Calculations on Hf2FeCu (P4/mmm) with GGA-PBEsol yield an elastic stiffness constant C12 of 109.1 GPa, an elastic stiffness constant C13 of 142.0 GPa, an elastic stiffness constant C33 of 205.5 GPa, an elastic stiffness constant C44 of 48.66 GPa, a largest atomic spin magnetic moment of 0.252 μ_B and a Poisson's ratio from the Hill-averaged bulk and shear moduli of 0.370.
With GGA-PBEsol, we obtain for CrNbCN (R3m) an elastic stiffness constant C12 of 171.5 GPa, an elastic stiffness constant C13 of 170.6 GPa, an elastic stiffness constant C33 of 412.4 GPa, an elastic stiffness constant C44 of 125.2 GPa, a largest atomic spin magnetic moment of 1.726 μ_B and a Poisson's ratio from the Hill-averaged bulk and shear moduli of 0.273.
With GGA-PBEsol, we obtain for IrCoGe2 (P4/mmm) an elastic stiffness constant C12 of 150.7 GPa, an elastic stiffness constant C13 of 181.8 GPa, an elastic stiffness constant C33 of 212.4 GPa, an elastic stiffness constant C44 of 49.95 GPa, a largest atomic spin magnetic moment of 0.460 μ_B and a Poisson's ratio from the Hill-averaged bulk and shear moduli of 0.402.
Calculations on CoNi2Cu (P4/mmm) with GGA-PBEsol yield an elastic stiffness constant C12 of 88.71 GPa, an elastic stiffness constant C13 of 174.4 GPa, an elastic stiffness constant C33 of 292.5 GPa, an elastic stiffness constant C44 of 139.6 GPa, a largest atomic spin magnetic moment of 1.711 μ_B and a Poisson's ratio from the Hill-averaged bulk and shear moduli of 0.296.